Computed values

| formula | symmetry | system | theory | remark | E_CBM − E_SS (lowest unoccupied surface state) [eV] | directionally averaged tensile surface stress [N/m] |
|---|---|---|---|---|---|---|
| KGdGeS4 | P21 | (10-4) surface, ending in K (out of K2Gd2) over S, half a plane of K2Gd2, Ge, 3 S, S, 3 S, Ge, KGd2 (out of K2Gd2) and Ge | r2SCAN+rVV10 | - | 0.26 | -0.1 |
| Ca3Al2N4 | C2/c | (100) surface, ending in half a plane of Ca over CaN | r2SCAN | - | 1.76 | 2.0 |
| Al₂GeTe | No. 122 | (001) face, terminated by half a plane of Al, with GeTe beneath | r2SCAN+rVV10 | - | 0.45 | 0.3 |
| AlSiP₃ | No. 62 | (100) face, terminated by 3 P, with Al₂Si₂ beneath | r2SCAN | - | 0.18 | 1.1 |
| TaCu₂AgS₄ | No. 111 | (001) face, terminated by half a plane of Ag, with 2 S beneath | r2SCAN | - | 0.57 | 0.0 |
| FeB₄O₇ | No. 11 | (100) face, BO-terminated, with 3 O beneath | r2SCAN+U | - | 0.77 | 1.8 |
| ZnCaSrAsP | No. 36 | (010) face, Sr-terminated, with As beneath | r2SCAN | - | 0.10 | 0.5 |
| Pt₃Ca₂O₈ | No. 166 | (20-25) face, Ca-terminated, with O beneath | r2SCAN | - | 1.27 | 0.6 |
| Sr5Bi2O2 | P4/mmm | (102) surface, ending in half a plane of Sr over Sr and Sr | r2SCAN+rVV10 | - | 0.49 | 0.4 |
| Ba3(CO3)Cl4 | Pnma | (001) surface, ending in Cl over Ba | r2SCAN | - | 0.20 | 0.4 |
| InNdBaO₄ | No. 14 | (001) face, O-terminated, with In beneath | r2SCAN | 4f levels left out | 0.38 | 0.1 |
| C₁₈H₁₀CuN₄O₄ | No. 2 | (01-1) face, terminated by H (out of CuCONH), with CH, CH (out of C₂H), C (out of C₂H), N, C, CuCON (out of CuCONH) and C beneath | r2SCAN+rVV10 | - | 0.10 | 0.1 |
| VSiO₃ | No. 15 | (110) face, O-terminated, with V beneath | r2SCAN+U | - | 1.04 | 1.3 |
| CoSnB₂O₆ | No. 148 | (0001) face, terminated by half a plane of Co, with BO₃ beneath | r2SCAN+U | - | 0.93 | -3.0 |
| Zn₂Ge₂AsP₃ | No. 5 | (100) face, terminated by half a plane of P, with ZnGe beneath | r2SCAN | - | 0.55 | 1.0 |
| Na2Mg2NiH6 | Pnma | (110) surface, ending in NaH over NaMg2H2 | r2SCAN | - | 0.26 | 0.2 |
| Pb₂K₆O₅ | No. 2 | (101) face, O-terminated, with 2 K beneath | r2SCAN | - | 0.69 | 0.4 |
| orthorhombic Nb₂Ni₄O₉ | No. 60 | (001) face, terminated by half a plane of Ni, with O, O, O, Nb, Ni, 3 O, Ni, Nb, O, O, O and 2 Ni beneath | r2SCAN+U | - | 1.31 | -2.4 |
| CuMg4O5 | C2/m | (60-1) surface, ending in CuMg4O5 over CuMg4O5 | r2SCAN | - | 0.58 | 5.2 |
| RuNa₂O₃ | No. 15 | (010) face, Na₃RuO₄-terminated, with 2 O beneath | r2SCAN | - | 0.13 | 0.2 |
| Te₂O₃F₂ | No. 2 | (1-10) face, O-terminated, with O and TeF beneath | r2SCAN+rVV10 | - | 0.14 | -0.1 |
| Fe₃Ba₄Se₁₀ | No. 14 | (010) face, Se-terminated, with half a plane of Fe, Se, Se, Ba, Ba and Fe beneath | r2SCAN+rVV10 | - | 0.37 | 0.3 |
| KCr5S8 | C2/m | (20-1) surface, ending in half a plane of K over CrS | r2SCAN | - | 0.24 | 0.4 |
| RhScLa₂O₆ | No. 14 | (001) face, terminated by half a plane of La₂O₂, with 2 O beneath | r2SCAN | - | 1.34 | 0.0 |
| Ag2Cu2O3 | I41/amd | (112) surface, ending in half a plane of AgCuO2 over AgCuO | r2SCAN | - | 0.29 | 0.7 |
| Sr₄LiSi₄N₈F | No. 104 | (100) face, SrSi-terminated, with N beneath | r2SCAN | - | 1.73 | 0.2 |
| Sr₅Ge₂N₆ | No. 15 | (11-1) face, Sr-terminated, with N beneath | r2SCAN | - | 0.62 | 0.7 |
| InCuAgF₆ | No. 15 | (110) face, terminated by CuF₂ (out of CuInF₃), with F, InF (out of CuInF₃) and Ag₂F₄ beneath | r2SCAN | - | 0.72 | -0.1 |
| Be₂MgN₂ | No. 164 | (10-12) face, N-terminated, with Be beneath | r2SCAN | - | 1.23 | 1.9 |
| BaLa2O4 | Pnma | (100) surface, ending in half a plane of Ba over O | r2SCAN | - | 0.81 | 0.1 |
| hexagonal Li2O2 | P63/mmc | (0001) surface, ending in half a plane of Li over O | r2SCAN | - | 0.46 | -1.6 |
| barium nitride hydride (Ba₂NH) | No. 166 | (10-11) face, terminated by half a plane of H, with Ba beneath | r2SCAN | - | 0.71 | 0.6 |